Simulation summary

## Sc, (111) film, about 8 Å thick, with Zr for the outermost Sc
MS2 results
computed bandgap energy: 0.00 eV

## wurtzite MgTe(11-20) slab [P63mc, hexagonal], film thickness 11.4 Å
PBE0@PBE results
computed direct gap E_g,dir: 4.110 eV
experiment: bulk MgTe (β, wurtzite, P63mc): band gap = 3.49 eV (direct)

## Ca2Si2As2PBr3 [Cm, monoclinic]
GGA-PBEsol results
average As nearest-neighbor distance: 2.395 Å
average P nearest-neighbor distance: 2.181 Å

## WMoS3Se [P3m1], neutral S vacancy (site 2 of 3), 24-atom cell, from the pure elements
GGA-PBE results
remark: doubtful: it includes the strain energy of another functional's geometry
defect formation energy: 2.71 eV